Computed values

compound; system; functional; remark; isotropic ¹¹⁵In hyperfine coupling [MHz]; principal ¹¹⁵In hyperfine value (smallest in size) [MHz]; principal ¹¹⁵In hyperfine value (middle in size) [MHz]; principal ¹¹⁵In hyperfine value (largest in size) [MHz]
low-density a-InGaZnO4 (ρ = 4.75 g/cm³); "In atom (neighbours O at 2.05, 2.07, 2.10, 2.18 and 2.28 Å; nearest metal Zn at 3.00 Å; 3.04 Å from the defect) at interstitial H (charge 0; as H on metal; nearest metals Zn at 1.7 Å, In at 2.6 Å, In at 2.8 Å, In at 3.0 Å and Ga at 3.2 Å)"; r²SCAN; "a learned potential made the glass; the structure isn't a minimum in HSE06; this method's Ga and In couplings were 30 to 70% too small in two measured radicals; the isotropic part lacks core polarization; this form is never the stable one in HSE06"; -24.0; -23.1; -23.6; -25.3